Calculated properties

Formula  Case  Method  Remark  298 K reaction enthalpy [eV]
reaction NiCp2(g) + SiCl4(g) + 3 H2(g) → NiSi(s) + 2 CpH(g) + 4 HCl(g)  -  ωB97M-V with measured sublimation enthalpies and rev-vdW-DF2's formation energy of the solid  this method missed its lab check  1.26
the reaction Ti(CH3)2Cp2(g) + 6 SiH2I2(g) → TiSi2(s) + 6 C2H4(g) + 4 SiI2(g) + 4 HI(g)  -  ωB97M(2) with measured sublimation enthalpies and rev-vdW-DF2's formation energy of the solid  the same calculation in ωB97M-V missed its lab check  9.12
reaction 5 MoCl5(g) + 37/4 SiH2Cl2(g) → Mo5Si3(s) + 25/4 SiCl4(g) + 37/2 HCl(g)  -  ωB97M(2) with measured sublimation enthalpies and rev-vdW-DF2's formation energy of the solid  the same calculation in ωB97M-V missed its lab check  -12.04
reaction MoH2Cp2(g) + 2 SiH4(g) → MoSi2(s) + CpH(g) + 5/2 C2H2(g) + 9/2 H2(g)  -  ωB97M(2) with measured sublimation enthalpies and rev-vdW-DF2's formation energy of the solid  the same calculation in ωB97M-V missed its lab check  3.16
gas–solid reaction Ir(CH2CHCH2)3(g) + 3 HCHO(g) → Ir(s) + 3 CH2CCH2(g) + 3 CO(g) + 9/2 H2(g), written per Ir(CH2CHCH2)3 molecule  -  ωB97M-V with measured sublimation enthalpies  this method missed its lab check  3.29
overall reaction RuF5(g) + (5/6) Al(CH3)3(g) → Ru(s) + (5/6) AlF3(g) + (5/2) CH3F(g)  -  ωB97M-V with measured sublimation enthalpies  this method missed its lab check  -7.63
reaction [Al(N(CH3)2)3]2(g) + 1/2 [NiCl2]2(g) → Ni(s) + 2 Al(N(CH3)2)2Cl(g) + 2 CH3NCH2(g) + H2(g)  -  ωB97M-V with measured sublimation enthalpies  this method missed its lab check  2.02
5 Ti(C6H6)2 + 3 SiH4 → Ti5Si3 + 10 C6H6 + 6 H2 (Ti5Si3 solid, all other species gaseous)  -  ωB97M-V with measured sublimation enthalpies and rev-vdW-DF2's formation energy of the solid  this method missed its lab check  -10.80
reaction WOF4(g) + 2 Al(CH3)3(g) → W(s) + 2 Al(CH3)F2(g) + CO(g) + 3 CH4(g)  -  CCSD(T) with measured sublimation enthalpies  -  -4.37
the reaction Cu(P(CH3)3)(acac)(g) + 2 [AlH(CH3)2]2(g) → CuAl(s) + Al(acac)(CH3)2(g) + 2 Al(CH3)3(g) + P(CH3)3(g) + 2 H2(g)  acac: acetylacetonate  CCSD(T) with measured sublimation enthalpies and rev-vdW-DF2's formation energy of the solid  -  -1.29
reaction RhF6(g) + 2 Al(CH3)2Cl(g) + 3 H2(g) → RhAl(s) + Al(CH3)Cl2(g) + 3 CH3(g) + 6 HF(g)  -  ωB97M(2) with measured sublimation enthalpies and rev-vdW-DF2's formation energy of the solid  the same calculation in ωB97M-V missed its lab check  -6.41
Pt(PF3)4/H2O2 process for Pt, Pt(PF3)4(g) + 4 H2O2(g) → Pt(s) + 4 POF3(g) + 4 H2O(g)  -  CCSD(T) with measured sublimation enthalpies  -  -15.22
reaction Rh(hfac)(CO)2(g) + AlH3(N(CH3)3)(g) → Rh(s) + AlH2(hfac)(g) + N(CH3)3(g) + 2 CO(g) + 1/2 H2(g)  hfac: hexafluoroacetylacetonate  ωB97M(2) with measured sublimation enthalpies  the same calculation in ωB97M-V missed its lab check  -0.30
reaction Ti(CH3)2Cp2(g) + 1/2 Si2Cl6(g) + 11/2 H2(g) → TiSi(s) + 6 C2H4(g) + 3 HCl(g)  -  ωB97M-V with measured sublimation enthalpies and rev-vdW-DF2's formation energy of the solid  this method missed its lab check  2.81
reaction CoCp2(g) + 2 SiH3CH3(g) → CoSi2(s) + 6 C2H2(g) + 5 H2(g)  -  ωB97M-V with measured sublimation enthalpies and rev-vdW-DF2's formation energy of the solid  this method missed its lab check  10.77
reaction Co(tmeda)Cl2(g) + 2/7 O2(g) → Co(s) + 6/7 tmeda(g) + 2/7 HCN(g) + 4/7 CO(g) + 2 HCl(g)  tmeda: tetramethylethylenediamine  ωB97M-V with measured sublimation enthalpies  this method missed its lab check  1.17
the reaction Cu(hfac)2(g) + CH3CH2OH(g) → Cu(s) + 2 Hhfac(g) + CH3CHO(g)  Hhfac: hexafluoroacetylacetone (enol), hfac: hexafluoroacetylacetonate  ωB97M(2) with measured sublimation enthalpies  the same calculation in ωB97M-V missed its lab check  -0.01
reaction Ni(CH2CHCH2)Cp(g) + 5 AlH3(N(CH3)3)(g) → NiAl3(s) + AlH2(CH2CHCH2)(g) + AlCp(g) + 5 N(CH3)3(g) + 13/2 H2(g)  -  ωB97M(2) with measured sublimation enthalpies and rev-vdW-DF2's formation energy of the solid  the same calculation in ωB97M-V missed its lab check  1.42